{"compound": "a-SiO2 (4.1 OH/nm²)", "system": "reaction O-[C4H12NSi]* + Ru(EtCp)(NC4H4) → O-Ru(NC4H4)* + [C4H12NSi]EtCp (Ru(EtCp)(NC4H4) = (ethylcyclopentadienyl)(pyrrolyl)ruthenium) at a full inhibitor layer of bis(dimethylamino)dimethylsilane (bound by SiMe2(NMe2)2 + H* → SiC4H12N* + C2H7N; 2.1 per nm²), surface cell area 1.45 nm²", "method": "ωB97M-V//r2SCAN+rVV10", "remark": "not checked against measurements; a higher saddle may lie on the way; from a constrained structure, not a true saddle; one patch of a glass that a learned potential made; the slab has a lower form", "transition-state energy relative to the separated reactants [eV]": 3.09, "ΔE‡ (from the adsorbed state) [eV]": 3.91}
{"compound": "wurtzite AlN with Zn on 16.7% of the cation sites and Zr on 16.7% of the cation sites", "system": "(0001) film at -1% biaxial strain, one quasi-random Al32Zn8Zr8N48 cell, single domain", "method": "PBEsol", "remark": "the same calculation in r2SCAN+rVV10 missed its lab check", "d33,f along the film normal [pm/V]": 7.26}